Relaxed structures from a DFT study of an O vacancy holding one H in amorphous In-Al-Zn oxide (In:Al:Zn = 3:1:2)

They can include metastable forms and reference structures, such as a clean host or a free molecule. Learned potentials proposed many of the starting structures, and made any amorphous part.

A periodic cell (Al11HIn33O87Zn22, charge +1), relaxed in r2SCAN:
154
Lattice="12.5722 0 0 0 12.5722 0 0 0 12.5722" pbc="T T T"
In 7.853 8.594 0.083
In 10.414 0.601 0.161
In 4.782 10.734 0.212
In 6.219 3.947 0.258
O 5.894 6.077 0.302
O 8.406 12.347 0.542
O 4.764 0.247 0.728
O 8.371 4.069 0.693
Al 4.322 6.654 0.736
O 11.114 5.894 0.921
Zn 0.663 2.862 1.01
O 1.198 11.797 1.021
Zn 9.037 6.025 1.103
O 6.347 9.68 1.067
O 11.497 2.076 1.205
O 3.234 5.345 1.246
O 2.465 2.079 1.251
Zn 12.008 7.576 1.283
In 6.795 0.92 1.391
O 1.408 7.838 1.407
Zn 9.309 10.862 1.694
O 11.255 9.264 1.771
In 2.867 0.072 1.858
Zn 3.722 3.415 1.896
O 10.905 12.003 1.945
O 5.738 2.793 2.013
O 8.343 7.877 2.055
Zn 1.682 6.07 2.168
O 4.251 7.711 2.178
In 0.045 10.724 2.328
O 3.883 10.706 2.272
Zn 2.817 9.06 2.409
O 0.779 4.381 2.525
O 8.774 1.283 2.723
In 8.733 3.336 2.686
In 6.291 8.47 2.741
In 11.395 5.036 2.959
O 9.281 5.377 2.985
In 11.108 1.186 3.114
In 10.057 8.483 3.333
O 6.333 0.196 3.376
O 11.733 7.061 3.36
O 8.741 10.418 3.504
O 1.418 9.611 3.604
O 10.674 3.168 3.717
O 3.791 4.044 3.741
O 6.171 6.616 3.667
O 3.001 0.292 3.907
Zn 5.637 2.806 3.993
In 4.229 6.114 3.984
In 4.848 11.463 3.992
O 0.153 12.186 4.019
O 2.148 6.426 4.131
O 7.386 3.748 4.221
In 8.191 12.492 4.354
In 7.847 5.837 4.512
In 0.644 7.951 4.494
O 5.974 9.642 4.459
O 0.683 2.246 4.584
In 1.772 4.127 4.593
Al 1.463 0.651 4.706
O 11.254 9.662 4.845
O 10.337 0.138 4.937
O 9.015 7.566 4.942
Al 11.542 11.407 5.113
In 8.012 9.389 5.314
Zn 11.662 3.144 5.455
O 12.539 4.904 5.535
O 5.213 2.429 5.829
O 7.855 1.37 6.045
Zn 8.216 3.287 5.978
O 4.718 5.549 5.959
O 7.942 11.272 6.125
O 4.947 11.652 6.075
O 1.667 0.38 6.408
O 12.343 7.688 6.362
O 2.728 3.664 6.45
Al 4.483 3.88 6.541
Zn 9.788 1.072 6.583
O 10.175 2.981 6.628
O 7.87 5.166 6.554
O 7.01 8.001 6.673
Zn 5.647 9.88 6.692
O 12.031 11.051 6.735
Al 11.412 9.249 6.778
Al 12.186 5.989 6.882
Zn 3.185 11.841 6.878
In 5.945 0.818 7.034
O 4.225 8.58 7.123
Zn 2.306 1.977 7.209
O 9.659 9.148 7.185
In 5.431 6.882 7.325
In 8.852 7.103 7.293
O 10.538 5.859 7.504
O 2.255 10.422 7.816
O 3.968 0.601 8.048
O 5.376 4.008 8.085
Al 0.575 10.877 8.095
In 8.591 10.974 8.089
O 10.018 0.213 8.253
Zn 7.25 4.565 8.439
O 0.423 5.691 8.449
Al 3.228 9.136 8.415
O 12.308 9.331 8.406
O 6.628 10.194 8.365
In 10.454 4.013 8.525
O 7.049 0.433 8.805
O 12.04 2.73 8.997
O 2.411 2.502 9.095
O 8.563 3.245 9.054
O 8.018 6.331 9.104
Zn 8.673 1.307 9.19
O 0.627 12.129 9.289
O 4.995 6.649 9.35
O 2.394 7.938 9.382
In 0.127 7.596 9.524
Al 3.271 1.047 9.595
In 1.059 3.984 9.597
H 4.327 9.785 9.579
In 11.545 0.769 9.652
Al 6.005 9.951 9.936
In 4.654 3.747 9.997
O 9.176 10.825 10.018
O 2.916 5.021 10.145
Al 3.417 6.701 10.107
O 10.755 7.958 10.213
O 4.73 1.704 10.336
Zn 9.586 6.525 10.387
Zn 6.331 0.73 10.628
O 10.379 4.729 10.634
O 6.627 4.408 10.706
In 6.614 6.54 10.778
O 9.831 1.579 10.898
O 6.555 8.631 10.928
In 10.828 9.917 10.953
O 2.631 0.392 11.083
O 6.129 11.314 11.095
O 0.329 9.608 11.228
In 8.723 3.378 11.258
O 0.703 6.667 11.321
O 11.585 12.047 11.406
Zn 8.131 11.327 11.52
In 1.214 11.521 11.457
O 0.781 3.865 11.796
Zn 11.918 5.272 11.839
O 3.619 7.206 11.789
O 7.041 1.976 12.036
O 8.444 6.731 11.951
In 1.837 8.38 11.995
O 2.97 10.138 12.011
Zn 2.515 4.657 12.122
Zn 3.775 1.604 12.194
O 4.205 3.55 12.152
O 9.354 9.965 12.499

A periodic cell (Al11HIn33O87Zn22, charge +1), relaxed in HSE06:
154
Lattice="12.5722 0 0 0 12.5722 0 0 0 12.5722" pbc="T T T"
In 7.854 8.592 0.087
In 10.418 0.61 0.157
In 4.773 10.73 0.216
In 6.225 3.939 0.26
O 5.889 6.064 0.299
O 8.418 12.368 0.543
O 4.745 0.236 0.724
O 8.376 4.051 0.683
Al 4.317 6.637 0.732
O 11.12 5.908 0.917
Zn 0.659 2.861 1.01
O 6.31 9.63 1.04
O 1.216 11.767 1.03
Zn 9.04 6.02 1.087
O 11.495 2.062 1.21
O 3.221 5.339 1.23
O 2.462 2.067 1.255
Zn 12.013 7.593 1.299
In 6.783 0.913 1.388
O 1.41 7.832 1.387
Zn 9.315 10.877 1.694
O 11.251 9.272 1.8
In 2.866 0.062 1.862
Zn 3.724 3.422 1.875
O 10.914 12.009 1.937
O 5.746 2.788 2.015
O 8.332 7.879 2.057
Zn 1.699 6.072 2.175
O 4.241 7.68 2.183
In 0.042 10.73 2.336
O 3.883 10.698 2.277
Zn 2.811 9.054 2.407
O 0.772 4.391 2.534
In 8.739 3.33 2.672
In 6.269 8.438 2.713
O 8.781 1.287 2.752
In 11.391 5.04 2.929
O 9.281 5.366 2.97
In 11.069 1.176 3.109
O 6.367 0.114 3.335
In 10.055 8.492 3.346
O 11.719 7.054 3.366
O 8.753 10.405 3.502
O 1.396 9.584 3.594
O 10.685 3.173 3.693
O 3.794 4.069 3.728
O 6.165 6.622 3.7
O 2.997 0.272 3.9
Zn 5.624 2.889 3.995
In 4.225 6.123 4.008
In 4.859 11.448 3.985
O 0.147 12.174 4.023
O 2.153 6.429 4.135
O 7.407 3.756 4.205
O 5.961 9.625 4.412
In 8.191 12.467 4.365
In 7.857 5.833 4.49
In 0.637 7.933 4.488
O 0.702 2.245 4.585
In 1.774 4.121 4.591
Al 1.459 0.643 4.695
O 10.34 0.121 4.935
O 8.99 7.575 4.935
O 11.261 9.646 4.862
Al 11.546 11.391 5.123
In 7.943 9.365 5.256
Zn 11.659 3.151 5.435
O 12.562 4.886 5.559
O 5.238 2.485 5.839
O 7.841 1.342 6.027
Zn 8.233 3.271 5.952
O 4.703 5.589 5.992
O 7.993 11.209 6.129
O 4.969 11.68 6.068
O 1.669 0.373 6.39
O 2.744 3.671 6.429
O 12.361 7.66 6.351
O 7.886 5.171 6.528
Zn 9.774 1.051 6.578
O 10.175 2.959 6.62
Al 4.485 3.915 6.563
O 7.019 8.035 6.706
O 12.03 11.031 6.746
Al 11.443 9.22 6.777
Zn 5.676 9.953 6.773
Al 12.193 5.972 6.892
Zn 3.191 11.854 6.874
In 5.925 0.87 7.042
Zn 2.307 1.982 7.181
O 4.251 8.64 7.15
O 9.715 9.089 7.233
In 5.424 6.936 7.33
In 8.856 7.088 7.271
O 10.542 5.84 7.502
O 2.275 10.448 7.848
O 3.943 0.64 8.036
O 5.375 4.024 8.103
Al 0.582 10.865 8.1
In 8.69 10.866 8.071
O 9.992 0.195 8.252
Zn 7.259 4.573 8.425
Al 3.241 9.16 8.445
O 12.362 9.296 8.388
O 6.688 10.244 8.408
In 10.444 4.002 8.52
O 0.42 5.684 8.464
O 6.962 0.557 8.822
O 12.001 2.727 9.031
O 2.332 2.486 9.069
O 8.565 3.25 9.051
O 8.018 6.34 9.088
Zn 8.647 1.292 9.176
O 5.004 6.659 9.348
O 0.582 12.11 9.291
O 2.415 7.943 9.385
In 0.134 7.585 9.523
In 11.516 0.755 9.647
Al 3.223 1.068 9.581
In 1.038 3.974 9.603
H 4.358 9.811 9.597
In 4.68 3.762 10.017
Al 6.041 9.969 9.96
O 9.211 10.822 10.02
O 2.932 5.01 10.127
Al 3.424 6.695 10.103
O 10.784 7.958 10.246
O 4.663 1.731 10.341
Zn 9.581 6.54 10.373
Zn 6.268 0.752 10.639
O 10.365 4.736 10.63
O 6.635 4.417 10.717
In 6.62 6.545 10.774
O 9.803 1.572 10.9
O 6.584 8.631 10.918
In 10.833 9.91 10.984
O 2.592 0.396 11.063
O 6.146 11.322 11.12
In 8.723 3.377 11.245
O 0.726 6.673 11.305
O 0.326 9.621 11.263
O 11.582 12.062 11.414
Zn 8.149 11.338 11.518
In 1.202 11.523 11.464
O 0.779 3.877 11.79
Zn 11.915 5.287 11.828
O 3.618 7.193 11.787
O 8.437 6.742 11.945
O 7.014 1.978 12.049
In 1.846 8.383 11.984
O 2.98 10.132 12
Zn 2.518 4.67 12.096
Zn 3.738 1.603 12.192
O 4.213 3.555 12.166
O 9.345 9.963 12.503

A periodic cell (Al11HIn33O87Zn22, net moment 1 μB), relaxed in r2SCAN:
154
Lattice="12.5722 0 0 0 12.5722 0 0 0 12.5722" pbc="T T T"
In 8.079 8.533 0.075
Zn 11.738 7.286 0.161
In 6.081 3.855 0.288
O 5.811 5.981 0.346
In 4.886 10.664 0.256
O 11.549 2.158 0.536
O 8.437 12.345 0.506
O 8.339 3.905 0.607
O 4.675 0.188 0.734
O 11.102 5.512 0.813
Al 4.251 6.605 0.763
O 1.433 11.268 0.849
O 6.485 9.595 1.037
O 2.889 5.533 1.126
Zn 9.025 5.778 1.067
In 6.762 0.826 1.307
O 2.293 1.94 1.314
O 11.32 8.764 1.366
O 1.531 8.254 1.65
Zn 9.328 10.889 1.679
O 11.071 11.91 1.711
In 2.767 12.497 1.886
Zn 2.725 3.703 1.984
O 8.407 7.721 2.019
O 6.21 2.735 2.087
In 0.112 10.187 2.124
O 4.306 7.603 2.259
O 3.951 10.653 2.26
Zn 1.506 6.434 2.356
In 8.55 3.211 2.633
In 6.352 8.331 2.645
Zn 2.988 9.044 2.748
O 8.911 1.189 2.752
O 0.995 4.569 2.791
In 11.488 4.928 2.836
In 11.078 1.027 2.98
O 9.346 5.201 2.966
In 10.216 8.206 3.098
O 6.407 0.02 3.237
O 8.719 10.388 3.427
O 11.899 6.902 3.478
O 10.914 3.006 3.555
O 3.793 4.177 3.635
O 6.268 6.567 3.742
O 2.993 0.243 3.932
Zn 5.525 3.077 3.898
O 1.601 9.731 3.879
O 0.129 12.38 3.937
O 11.494 9.738 4.023
In 4.913 11.396 3.955
In 4.285 6.206 4.076
O 7.402 3.757 4.277
O 2.222 6.615 4.322
O 5.917 9.526 4.333
In 8.167 12.375 4.337
In 7.977 5.785 4.525
In 0.609 8.107 4.63
Al 1.458 0.718 4.686
In 1.795 4.379 4.819
Al 11.591 11.285 4.848
O 0.935 2.387 4.868
O 9.119 7.547 4.865
O 10.296 12.509 4.876
In 7.928 9.253 5.116
Zn 11.739 3.164 5.396
O 5.209 2.717 5.797
O 12.55 4.933 5.818
O 7.807 1.294 5.987
Zn 8.167 3.233 6.001
O 5.033 11.838 5.994
O 7.808 11.068 6.104
O 4.663 5.794 6.15
O 1.505 0.245 6.396
Zn 9.806 1.056 6.398
O 10.166 2.956 6.487
O 12.32 7.811 6.526
O 12.001 10.799 6.525
O 2.748 3.81 6.61
O 7.93 5.136 6.592
Al 4.485 4.089 6.678
O 7.036 8.021 6.661
Zn 3.28 11.765 6.76
Zn 5.874 10.313 6.913
In 5.811 1.082 6.979
Al 12.178 6.097 7.063
Zn 2.38 2.018 7.197
O 9.709 9.072 7.204
Al 11.462 9.21 7.249
In 8.789 7.053 7.326
In 5.241 7.365 7.39
O 2.078 10.438 7.524
Al 0.753 11.566 7.476
O 4.343 9.22 7.567
O 10.537 5.91 7.681
O 3.763 0.722 7.895
In 8.722 10.839 8.002
O 9.932 0.16 8.071
O 5.277 3.925 8.238
In 10.293 3.956 8.434
Zn 7.104 4.596 8.468
O 0.481 5.893 8.605
O 6.82 10.19 8.559
O 6.778 0.526 8.727
O 8.401 3.147 8.844
Al 3.138 9.812 8.835
O 11.969 2.795 8.871
O 11.98 9.342 8.89
Zn 8.502 1.197 8.966
O 0.541 12.416 8.964
O 2.433 2.525 9.141
O 8.085 6.259 9.179
O 5.049 6.771 9.372
In 11.395 0.834 9.499
In 1.049 4.023 9.454
O 2.464 8.252 9.543
Al 3.004 0.738 9.63
In 0.331 7.683 9.806
O 2.947 11.401 9.854
O 9.28 10.808 9.953
In 4.349 3.588 10.074
H 4.516 9.566 10.069
Al 6.114 9.849 10.074
O 2.864 5.256 10.2
Al 3.495 6.926 10.153
O 4.434 1.438 10.434
Zn 9.669 6.344 10.457
Zn 6.132 0.617 10.561
O 10.159 4.433 10.628
O 9.646 1.428 10.698
O 6.528 4.33 10.715
In 6.634 6.457 10.837
In 10.931 9.881 10.819
O 10.972 7.701 10.874
O 6.821 8.538 10.957
In 8.427 3.198 11.108
In 1.151 11.591 11.138
O 6.248 11.267 11.178
O 11.603 12.027 11.192
O 1.971 0.911 11.285
O 0.517 9.619 11.284
Zn 8.214 11.294 11.454
O 0.682 3.832 11.554
O 0.898 6.902 11.731
O 6.883 1.852 11.941
O 3.744 7.457 11.859
Zn 1.94 5.229 12.031
O 8.472 6.596 11.988
Zn 11.366 4.008 12.146
O 4.106 3.528 12.201
Zn 3.714 1.626 12.307
In 2.044 8.662 12.28
O 9.459 10.023 12.448
In 10.382 0.512 12.544
Zn 0.873 2.07 12.491

A periodic cell (Al11HIn33O87Zn22, net moment 1 μB), relaxed in HSE06:
154
Lattice="12.5722 0 0 0 12.5722 0 0 0 12.5722" pbc="T T T"
In 8.085 8.54 0.081
Zn 11.742 7.29 0.165
In 6.079 3.849 0.251
O 5.803 5.966 0.332
In 4.884 10.652 0.262
O 11.545 2.179 0.475
O 8.445 12.381 0.514
O 8.326 3.9 0.584
O 4.662 0.174 0.724
O 11.114 5.51 0.82
Al 4.249 6.588 0.759
O 1.417 11.283 0.877
O 6.461 9.555 1.026
O 2.895 5.503 1.109
Zn 9.039 5.762 1.054
In 6.731 0.82 1.279
O 2.304 1.937 1.297
O 11.339 8.764 1.387
O 1.552 8.226 1.625
Zn 9.33 10.924 1.69
O 11.064 11.953 1.72
In 2.765 12.496 1.888
Zn 2.709 3.693 2.01
O 8.417 7.729 2.02
O 6.217 2.737 2.066
In 0.115 10.184 2.135
O 4.303 7.572 2.264
O 3.955 10.655 2.27
Zn 1.56 6.417 2.357
In 8.468 3.209 2.596
In 6.348 8.302 2.628
Zn 2.981 9.045 2.726
O 8.922 1.23 2.804
O 1.005 4.574 2.826
In 11.491 4.914 2.831
In 11.051 1.022 3.028
O 9.341 5.148 2.955
In 10.217 8.21 3.1
O 6.415 0.013 3.215
O 8.698 10.417 3.433
O 11.86 6.883 3.502
O 11.034 2.995 3.576
O 3.801 4.193 3.642
O 6.274 6.562 3.743
O 2.979 0.236 3.92
Zn 5.519 3.1 3.901
O 1.562 9.69 3.853
In 4.94 11.385 3.945
O 11.475 9.748 4.013
O 0.111 12.395 3.963
In 4.298 6.208 4.091
O 7.39 3.765 4.271
O 2.236 6.62 4.327
O 5.922 9.512 4.295
In 8.159 12.376 4.342
In 7.989 5.783 4.506
In 0.595 8.074 4.62
Al 1.46 0.7 4.703
In 1.805 4.395 4.842
O 9.092 7.561 4.845
Al 11.586 11.277 4.858
O 10.286 12.493 4.892
O 1.013 2.378 4.983
In 7.902 9.255 5.098
Zn 11.768 3.162 5.422
O 5.213 2.742 5.814
O 12.571 4.93 5.843
O 7.789 1.286 5.973
Zn 8.185 3.231 5.981
O 5.031 11.834 5.981
O 7.82 11.043 6.12
O 4.683 5.833 6.16
O 1.5 0.189 6.393
Zn 9.782 1.038 6.408
O 10.173 2.933 6.493
O 12.333 7.795 6.523
O 11.995 10.772 6.529
O 2.774 3.863 6.615
O 7.949 5.149 6.566
Al 4.502 4.126 6.686
O 7.043 8.05 6.684
Zn 3.27 11.761 6.756
In 5.79 1.091 6.963
Zn 5.895 10.35 6.954
Zn 2.369 2.049 7.149
Al 12.177 6.089 7.076
O 9.731 9.036 7.235
In 8.787 7.045 7.316
Al 11.478 9.186 7.259
In 5.254 7.393 7.407
O 2.078 10.412 7.524
Al 0.75 11.533 7.481
O 4.369 9.244 7.607
O 10.535 5.894 7.678
O 3.739 0.741 7.863
In 8.749 10.789 8.012
O 9.902 0.14 8.079
O 5.278 3.965 8.248
In 10.292 3.946 8.43
Zn 7.118 4.602 8.483
O 0.467 5.884 8.623
O 6.835 10.237 8.598
O 6.734 0.584 8.716
O 8.411 3.148 8.834
Al 3.133 9.818 8.842
O 11.945 2.783 8.895
O 12.002 9.32 8.895
Zn 8.477 1.193 8.953
O 0.502 12.394 8.954
O 2.408 2.532 9.109
O 8.087 6.277 9.169
O 5.061 6.795 9.379
In 11.367 0.813 9.494
In 1.03 4.011 9.451
Al 2.98 0.749 9.598
O 2.471 8.257 9.558
In 0.335 7.673 9.807
O 2.93 11.412 9.834
In 4.331 3.586 10.048
O 9.302 10.784 9.961
H 4.516 9.594 10.126
Al 6.123 9.859 10.099
O 2.876 5.263 10.18
Al 3.506 6.931 10.153
O 4.403 1.443 10.406
Zn 9.665 6.351 10.457
Zn 6.096 0.613 10.55
O 10.144 4.436 10.62
O 9.625 1.415 10.694
O 6.559 4.344 10.707
In 6.646 6.466 10.838
In 10.941 9.876 10.834
O 10.979 7.71 10.88
O 6.838 8.541 10.959
In 8.426 3.189 11.094
In 1.145 11.599 11.128
O 6.264 11.274 11.203
O 11.599 12.032 11.195
O 1.952 0.912 11.26
O 0.525 9.638 11.299
O 0.691 3.847 11.537
Zn 8.235 11.305 11.462
O 0.898 6.908 11.716
O 6.865 1.853 11.93
O 3.735 7.448 11.865
Zn 1.955 5.24 12.001
O 8.473 6.614 11.993
Zn 11.367 4.013 12.125
O 4.126 3.519 12.156
Zn 3.699 1.622 12.283
In 2.041 8.648 12.265
In 10.395 0.528 12.547
Zn 0.872 2.081 12.478
O 9.457 10.027 12.468

A periodic cell (Al11HIn33O87Zn22, charge -1), relaxed in r2SCAN:
154
Lattice="12.5722 0 0 0 12.5722 0 0 0 12.5722" pbc="T T T"
In 8.029 8.551 0.088
Zn 11.853 7.323 0.179
In 4.669 10.519 0.193
In 6.076 3.816 0.266
O 5.866 5.93 0.405
O 11.545 2.185 0.512
O 8.422 12.362 0.515
O 8.342 3.896 0.582
O 4.626 0.132 0.709
O 11.121 5.545 0.801
Al 4.284 6.545 0.754
O 1.344 11.392 0.911
Zn 9.03 5.782 1.045
O 6.408 9.599 1.017
O 2.91 5.493 1.131
In 6.672 0.754 1.264
O 2.292 1.949 1.313
O 11.32 8.774 1.372
O 1.535 8.254 1.609
Zn 9.313 10.908 1.686
O 11.041 11.933 1.728
In 2.768 12.508 1.924
Zn 2.707 3.696 1.995
O 8.389 7.737 2.027
O 6.211 2.696 2.071
In 0.122 10.176 2.117
O 4.298 7.574 2.242
Zn 1.537 6.446 2.321
O 3.917 10.664 2.336
In 8.496 3.192 2.6
In 6.326 8.353 2.637
Zn 2.969 9.034 2.74
O 8.936 1.201 2.797
O 0.994 4.594 2.798
In 11.482 4.93 2.815
O 9.328 5.175 2.933
In 11.077 1.033 3.013
In 10.203 8.222 3.089
O 6.406 0.033 3.244
O 8.701 10.397 3.429
O 11.854 6.895 3.497
O 10.959 3.018 3.572
O 3.794 4.172 3.636
O 6.269 6.604 3.767
Zn 5.514 3.056 3.88
O 1.574 9.71 3.88
O 2.991 0.291 3.964
O 11.476 9.744 4.028
In 4.924 11.396 3.97
O 0.122 12.395 3.965
In 4.29 6.2 4.061
O 7.383 3.764 4.262
O 2.226 6.618 4.317
O 5.922 9.526 4.348
In 8.167 12.382 4.344
In 7.981 5.787 4.504
In 0.586 8.087 4.623
Al 1.451 0.736 4.707
In 1.796 4.402 4.826
O 0.947 2.407 4.908
O 9.122 7.545 4.865
Al 11.592 11.282 4.862
O 10.293 12.5 4.904
In 7.926 9.249 5.112
Zn 11.743 3.191 5.412
O 5.201 2.712 5.775
O 12.569 4.946 5.854
O 7.805 1.302 5.994
Zn 8.164 3.237 5.986
O 5.046 11.852 6.001
O 4.673 5.79 6.137
O 7.828 11.062 6.114
O 1.491 0.247 6.41
Zn 9.802 1.06 6.413
O 10.164 2.96 6.492
O 12.334 7.815 6.54
O 12.003 10.795 6.539
O 2.757 3.828 6.613
O 7.929 5.135 6.58
Al 4.494 4.087 6.663
O 7.057 8.027 6.668
Zn 3.279 11.775 6.743
Zn 5.897 10.335 6.919
In 5.802 1.103 6.988
Al 12.189 6.11 7.096
Zn 2.364 2.031 7.181
O 9.733 9.057 7.231
In 8.797 7.045 7.328
Al 11.483 9.209 7.276
In 5.247 7.378 7.357
O 4.353 9.233 7.513
O 2.085 10.436 7.504
Al 0.757 11.561 7.49
O 10.539 5.904 7.678
O 3.755 0.735 7.874
In 8.749 10.823 8.016
O 9.932 0.158 8.084
O 5.293 3.878 8.216
In 10.288 3.959 8.442
Zn 7.104 4.597 8.474
O 0.473 5.915 8.644
O 6.842 10.193 8.562
O 6.766 0.531 8.728
O 8.401 3.139 8.845
Al 3.16 9.815 8.809
O 11.96 2.796 8.886
O 12.013 9.361 8.911
Zn 8.493 1.184 8.976
O 0.542 12.42 8.971
O 2.404 2.507 9.125
O 8.101 6.252 9.184
O 5.068 6.727 9.316
In 11.397 0.828 9.517
In 1.045 4.028 9.456
O 2.513 8.241 9.51
Al 2.973 0.726 9.609
O 2.935 11.406 9.82
In 0.386 7.728 9.861
In 4.341 3.557 10.045
H 4.538 9.568 9.98
O 9.295 10.798 9.974
O 2.863 5.215 10.135
Al 3.513 6.88 10.105
Al 6.121 9.858 10.074
O 4.411 1.417 10.412
Zn 9.686 6.365 10.476
Zn 6.097 0.574 10.56
O 10.154 4.442 10.63
O 9.638 1.422 10.703
O 6.526 4.328 10.697
In 6.625 6.449 10.839
O 11.008 7.701 10.897
O 6.8 8.525 10.945
In 10.949 9.88 10.863
In 8.425 3.189 11.1
O 6.237 11.253 11.189
In 1.161 11.58 11.184
O 11.605 12.036 11.212
O 1.956 0.911 11.277
O 0.537 9.613 11.347
Zn 8.197 11.292 11.466
O 0.698 3.857 11.561
O 1.002 6.965 11.751
O 3.817 7.288 11.802
O 6.856 1.839 11.925
Zn 1.972 5.266 12.007
O 8.466 6.62 11.987
Zn 11.377 4.031 12.139
O 4.106 3.507 12.167
Zn 3.696 1.602 12.294
In 2.28 8.794 12.281
Zn 0.872 2.08 12.491
O 9.435 10.022 12.468
In 10.378 0.525 12.563

A periodic cell (Al11HIn33O87Zn22, charge -1), relaxed in HSE06:
154
Lattice="12.5722 0 0 0 12.5722 0 0 0 12.5722" pbc="T T T"
In 8.048 8.556 0.089
In 6.053 3.807 0.217
Zn 11.854 7.317 0.179
In 4.657 10.498 0.199
O 5.85 5.911 0.387
O 11.531 2.21 0.46
O 8.416 12.408 0.532
O 8.311 3.895 0.557
O 4.594 0.121 0.681
O 11.138 5.533 0.828
Al 4.278 6.53 0.755
O 1.334 11.39 0.927
Zn 9.052 5.762 1.046
O 6.394 9.56 1.002
O 2.908 5.47 1.119
In 6.617 0.742 1.221
O 2.292 1.95 1.29
O 11.342 8.77 1.38
O 1.56 8.242 1.599
Zn 9.313 10.95 1.701
O 11.02 11.994 1.726
In 2.756 12.508 1.917
O 6.186 2.691 2.041
Zn 2.691 3.688 2.021
O 8.419 7.734 2.019
In 0.147 10.149 2.122
O 4.302 7.549 2.25
Zn 1.59 6.438 2.338
O 3.921 10.672 2.347
In 8.364 3.189 2.549
In 6.338 8.326 2.615
Zn 2.977 9.036 2.735
In 11.5 4.904 2.837
O 8.959 1.277 2.88
O 1.026 4.596 2.865
O 9.341 5.085 2.939
In 11.06 1.039 3.05
In 10.222 8.224 3.086
O 6.418 0.024 3.213
O 8.68 10.425 3.435
O 11.845 6.879 3.516
O 11.224 2.986 3.639
O 3.804 4.202 3.642
O 6.297 6.586 3.731
O 2.983 0.301 3.937
Zn 5.488 3.086 3.883
O 1.556 9.676 3.872
O 11.476 9.767 3.992
In 4.956 11.384 3.96
O 0.106 12.436 3.976
In 4.323 6.214 4.075
O 7.349 3.775 4.255
O 2.258 6.64 4.332
O 5.933 9.508 4.306
In 8.164 12.386 4.345
In 8.002 5.782 4.486
In 0.589 8.062 4.629
Al 1.469 0.686 4.746
O 9.109 7.559 4.83
In 1.825 4.449 4.87
Al 11.601 11.281 4.864
O 10.286 12.479 4.916
In 7.909 9.248 5.097
O 1.128 2.369 5.213
Zn 11.817 3.166 5.5
O 5.184 2.748 5.793
O 0.023 4.94 5.893
O 7.778 1.294 5.977
Zn 8.182 3.228 5.955
O 5.023 11.844 5.989
O 4.754 5.851 6.134
O 7.834 11.036 6.13
O 1.462 0.053 6.37
Zn 9.775 1.034 6.416
O 10.176 2.926 6.502
O 7.969 5.135 6.549
O 12.334 7.788 6.535
O 11.969 10.738 6.534
O 2.804 3.991 6.647
Al 4.533 4.158 6.672
O 7.077 8.038 6.677
Zn 3.239 11.746 6.744
In 5.748 1.115 6.96
Zn 5.92 10.389 6.96
Zn 2.332 2.136 7.074
Al 12.188 6.098 7.121
In 8.796 7.024 7.322
O 9.738 9.007 7.265
Al 11.479 9.166 7.282
In 5.276 7.419 7.387
O 2.073 10.354 7.529
Al 0.734 11.462 7.503
O 4.389 9.264 7.553
O 10.538 5.88 7.685
O 3.68 0.786 7.79
In 8.774 10.77 8.027
O 9.886 0.136 8.092
O 5.305 3.928 8.227
In 10.28 3.941 8.442
Zn 7.122 4.601 8.499
O 6.861 10.224 8.599
O 6.698 0.583 8.701
O 0.457 5.918 8.672
O 8.405 3.133 8.839
Al 3.167 9.815 8.827
O 11.931 2.781 8.914
O 12.024 9.343 8.907
Zn 8.447 1.176 8.952
O 0.49 12.376 8.951
O 2.36 2.53 9.06
O 8.101 6.266 9.178
O 5.081 6.752 9.331
Al 2.928 0.756 9.535
In 11.363 0.803 9.503
In 1.019 4.029 9.458
O 2.526 8.245 9.535
O 2.927 11.434 9.781
In 0.396 7.736 9.867
In 4.306 3.561 10.004
H 4.543 9.591 10.027
O 9.309 10.773 9.986
O 2.867 5.225 10.12
Al 3.525 6.884 10.114
Al 6.135 9.866 10.1
O 4.363 1.43 10.351
Zn 6.039 0.569 10.534
Zn 9.684 6.37 10.478
O 10.133 4.441 10.627
O 9.603 1.402 10.697
O 6.556 4.341 10.691
In 6.639 6.455 10.847
O 11.013 7.713 10.902
In 10.955 9.88 10.88
O 6.821 8.526 10.95
In 8.417 3.177 11.088
In 1.153 11.594 11.143
O 1.917 0.926 11.231
O 6.249 11.265 11.207
O 11.595 12.045 11.211
O 0.546 9.637 11.341
O 0.699 3.881 11.547
Zn 8.214 11.313 11.478
O 1.003 6.985 11.745
O 3.803 7.282 11.815
O 6.82 1.835 11.904
Zn 1.981 5.286 11.983
O 8.471 6.63 11.996
O 4.107 3.494 12.109
Zn 11.37 4.039 12.124
Zn 3.659 1.593 12.244
In 2.28 8.798 12.274
Zn 0.861 2.097 12.474
O 9.433 10.038 12.491
In 10.384 0.544 12.56
